r2SCAN+D4 gives Al1 Bi2 Br5 Te2 (space group #2) a first-step mass loss due to Br release of 14.5 %.
r2SCAN+U gives Fe1 Na2 Ni1 O4 (space group #12) a ρ$_{calc}$ of 4.56 g/cm^3 and an energy relative to competing phases of 10 meV/atom.
r²SCAN gives Sr5Fe6O18 (space group R3m) a largest site-resolved magnetic moment of 3.51 μB, a saturation magnetization of 0.33 T and an energy change from FM to the most stable non-FM ordering of -39.4 meV per magnetic atom.
r²SCAN predicts that GdScTiB6 (space group P6mm) has a formation enthalpy of -0.82 eV atom⁻¹.
GGA-PBE predicts that TlNiF3 (space group P63/mmc) has a calculated energy band gap of 1.46 eV.
HSE predicts that Bi1 Ca2 Nb1 O6 (space group #146) has a calculated lowest direct bandgap of 4.14 eV.
r²SCAN predicts that Bi2 O3 Se2 Sr2 (space group #5) has a ρ$_{calc}$ of 6.59 g/cm^3, an energy relative to competing phases of 39 meV/atom and a cohesive energy of 4.21 eV atom⁻¹.
GGA-PBE predicts that Bi1 Mg5 Pd3 (space group #193) has a ρ$_{calc}$ of 6.18 g/cm^3, an energy relative to competing phases of 143 meV/atom, a cohesive energy of 2.76 eV atom⁻¹ and a D(E$_F$) of 0.36 per eV per atom.